DFT results

formula  space group  method  optical index n  birefringence  experiment
rhombohedral PdGeS  R3  r2SCAN, of the electrons alone, at long wavelengths  4.738  0.209  -
orthorhombic Na₂TiGeO₅  Ima2  r2SCAN, of the electrons alone, at long wavelengths  1.954  0.125  -
monoclinic Na₂S₄O₆·2H₂O  C2  r2SCAN, of the electrons alone, at long wavelengths  1.593  0.137  -
tetragonal stannous tungstate  I4₁/a  r2SCAN, of the electrons alone, at long wavelengths  2.340  0.139  -
rhombohedral Cs₂AgCl  R-3m  r2SCAN, of the electrons alone  1.860  0.136  -
TaOCl2  C2/m  HSE06, of the electrons alone, at long wavelengths  1.972  0.582  -
hexagonal LiCaSb  P6₃mc  r2SCAN, of the electrons alone, at long wavelengths  3.059  0.274  -
tetragonal calcium thioaluminate  I-4  r2SCAN, of the electrons alone, at long wavelengths  2.081  0.050  -
trigonal MgBe₂P₂  P-3m1  r2SCAN, of the electrons alone, at long wavelengths  2.940  0.024  -
fergusonite YNbO4  C2/c  r2SCAN, of the electrons alone, at long wavelengths  2.113  0.112  -
rhombohedral BiBO  R3  r2SCAN, of the electrons alone, at long wavelengths  1.791  0.169  BiB3O6 (C2): refractive index 1.8111 (at 589 nm, middle principal value)
monoclinic copper scandium oxide  P2/c  r2SCAN, of the electrons alone, at long wavelengths  2.320  0.245  -